Task: estimate the PBEsol on HSE06 geometries result for substitutional Be adjacent to substitutional Ge (BeC–GeC) in diamond (carbon) (charge -1, spin 1/2, about C3v symmetry, nucleus: C with 4 C at 1.54 to 1.56 Å, 4.22 Å from the atom with the most spin, mean of 3 alike).
Answer: carbon-13 contact hyperfine coupling 7.77 MHz, dipolar ¹³C hyperfine coupling constant T (A∥ = a_iso + 2T) 0.57 MHz and net spin within the atom's Voronoi cell 0.005 electrons

Task: estimate the r2SCAN+rVV10 result for Ga adatom on a free-standing 1T-PtSe2 monolayer with a nearest-neighbour Se divacancy across the layer, one vacancy in the top and one in the bottom face (at the first-order saddle point of the penetration path).
Answer: vertical distance from the sheet midplane 0.00 Å, Bader charge of Ga 0.87 e, Hirshfeld-partitioned spin magnetization on Ga 0.00 μ_B, M_tot 1 μ_B, minimum Ga–Pt separation 2.29 Å and deformation energy of the sheet 1.52 eV

Task: estimate the ωB97M-V//r2SCAN+rVV10 result for EtSH adsorbed on InP(100)-(2×2), ending in P dimers with one H each (intact molecule, surface coverage 0.72 nm^-2) (remark: not checked against measurements).
Answer: adsorption energy, defined as E(adsorbate/surface) − E(surface) − E(free adsorbate) -0.61 eV

Q: What does DFT-PBEsol give for the band of the skeletal bend at N bonded to two C and two Mo (mixed with the Mo-N stretch of N bonded to two C and two Mo; the lower in wavenumber of 2 such; one mode per cell) at the reacting site after the step NMe2* → MeN=CH2* + H* (earlier: NMe2 is adsorbed alone) on Mo(110) with no preadsorbed species (simulation cell of 1.1 nm²) (remark: such values missed their lab check in r2SCAN+rVV10; the product may have lower forms)?
A: The vibrational frequency in the harmonic approximation is 386 cm-1.

Q: What does DFT-r2SCAN give for the 18 O atoms (those within 4 Å of the defect) at an O vacancy with one H 2.5 Å away (charge -1; as H on metal; the missing O was bonded to 3 In; the metals nearest to the vacant site are In at 1.7 Å, In at 2.0 Å, In at 2.5 Å, In at 3.3 Å and In at 4.0 Å) in amorphous In2O3 (remark: not checked against measurements; a learned potential made the glass; it may ionize in a larger cell; metals trap two of the electrons, and in HSE06 such forms are almost never as stable as charge +1; without the cell's charged background, about 0.2 eV higher per unit of positive charge)?
A: The average initial-state O 1s core-level binding energy shift relative to the same atoms in the defect-free structure is 0.00 eV.

Q: What does HSE06 ΔSCF on r2SCAN+rVV10 geometries give for an F atom (in HF, which has no bond to the surface; bonded to H; accepting 2 H bonds from O, donating an H bond to O) of reacted atomic F (turned into HF (with H from the slab, with no bond to the surface)) on α-cristobalite SiO2(101) with 4.9 single silanols per nm² (coverage 0.61 per nm²) (remark: its lab check passed, but had no case like this; other products may be lower; less sure, as electrons probably drifted into a level that the hole pulls down)?
A: The F 1s core ionization energy (relative to the vacuum level of the surface with no adsorbate, calibrated using one experimental peak) is 692.54 eV.

Q: What does r2SCAN+rVV10 give for Ba_Al substitutional defect at the 180° DW on (11-20) in wz-AlN (wall: armchair IDB, defect charge: -1, wall area per defect: 107 Å²)?
A: The shortest Ba bond length at the most stable site at the domain wall is 2.40 Å, the net Bader charge of Ba at its preferred position at the wall is 1.27 e, the smallest Ba bond length, lower-energy domain is 2.40 Å and the Bader charge on Ba in the energetically favored domain is 1.27 e.

Task: estimate the PBEsol on r2SCAN geometries result for an extra Ru atom in amorphous SiBCN with 8% H (charge +1, Fermi level at mid-gap, mean over cells' lowest sites) (remark: not checked against measurements; the glass is a bond-switching model; the guest binds to a flaw of the glass in some cells; the glass settled further in some cells; charge or spin leaves the guest in some cells).
Answer: insertion energy relative to bulk Ru 2.02 eV

Q: What does r2SCAN on PBEsol geometries give for Ta-site Nb impurity at the edge dislocation (b = 1/2⟨111⟩) in elemental tantalum (Ta) in #229 (dislocation with b = 1/2⟨111⟩ lying along ⟨112⟩ in the (110) slip plane, defect–image distance 8.0 Å along the line) (remark: this method missed its lab check)?
A: The dislocation binding energy E_b (E_b > 0 means attraction) is 0.06 eV.

Q: What does DFT (LDA) give for ferroelectric Pca21-phase Hf0.75Zr0.25O2 with uncompensated V_O (6.25% of O sites) (σ = 0, Hf24Zr8O60 SQS (one configuration), homogeneous P reversal through Pbcm, O anions traversing the metal planes) (remark: not checked against measurements)?
A: The ΔE_sw (switching barrier) is 107.2 meV per formula unit, the end-point energy difference of the switching path (final minus initial) at fixed dopant arrangement is 6.9 meV per formula unit and the P_sp (half the switching charge along c) is 63.6 μC/cm2.

Task: estimate the r2SCAN with a full core hole result for an O atom (of a hydroxyl; neighbours In at 2.10 Å (which has 6 O), In at 2.12 Å (6 O); H at 0.982 Å; 0.98 Å from the defect) at interstitial H (charge +1; as a hydroxyl; nearest metals In at 2.5 Å, In at 2.5 Å, In at 2.6 Å, In at 2.9 Å and Ga at 3.0 Å) in amorphous indium gallium oxide with an atomic In:Ga ratio of 2:1 (broadening width 1 eV, energies corrected to reproduce the experimental peak in ZnO) (remark: such values missed their lab check; a learned potential made the glass).
Answer: oxygen K-edge XAS onset (0.25 Mb cross-section threshold) 533.11 eV, centroid energy of the O K-edge absorption spectrum between 528 and 548 eV 539.48 eV, O K-edge XANES peak energy (peak 1 of 4) 534.3 eV, O K-edge XAS peak position (peak 2 of 4) 538.4 eV, energy of the 3rd of 4 peaks in the O K-edge XAS spectrum 541.6 eV and O K-edge XAS peak position (4th of 4 peaks) 546.6 eV

Q: What does HSE06 on r2SCAN geometries give for zinc-blende SiC (3C, F-43m) with 6.25% Zn substitution on the Si sublattice (3.0×10²¹ dopants/cm³) (without spin-orbit coupling, periodic arrangement of neutral dopant atoms, undoped bulk r2SCAN cell dimensions) (remark: not checked against measurements)?
A: The calculated band gap E_g of the undoped host is 2.223 eV.